Computed values

crystal & functional & result \\
\hline
bimolecular gas-phase abstraction step CF3 + Si(CH3)4 → CHF3 + Si(CH2)(CH3)3 & ωB97X-D3(BJ) & S(TS) − S(separated reactants) at 298 K and 1 bar on the doublet spin surface -131.2 J/(mol K); ZPE(TS) − ΣZPE(isolated reactants) for the doublet path -11.0 kJ/mol \\
the gas-phase abstraction Pt(MeCp)(CH3)3 + O → Pt(cyclo[C(CH2)CHCHCHCH])(CH3)3 + OH & ωB97X-D3(BJ) & triplet-path activation entropy from the free reactants (298 K, 1 bar) -125.0 J/(mol K); ZPE term in the triplet-channel enthalpy barrier referenced to infinitely separated reactants -13.1 kJ/mol \\